Compound	Space group	Method	Result
cubic CdTi2S4	Fd-3m	r2SCAN meta-GGA	density 3.90 g/cm³; energy above competing phases 57 meV/atom; cohesive energy 4.53 eV/atom; states at Fermi level 0.62 per eV per atom
trigonal KLi2YBi2	P-3m1	r2SCAN meta-GGA	bulk modulus 25 GPa
cubic CsAlTiO4	F-43m	DFT (PBE)	volume 20.3 Å³ per atom
Cs2Pt3S4	Fmmm	HSE06 hybrid DFT	theoretical least direct gap 2.81 eV